DFT results

AlSc₂N₃(001) surface (space group I4/mmm, tetragonal), film thickness 19.6 Å; LDA (remark: doubtful: it includes the strain energy of another functional's geometry); surface energy γ 1.25 J/m²
NbMoN2 (space group Pmm2), neutral N vacancy (next to 2 Mo and 4 Nb), 32-atom cell; PBE; electronic density of states near the Fermi level (within about 0.4 eV) 0.409 states/eV per atom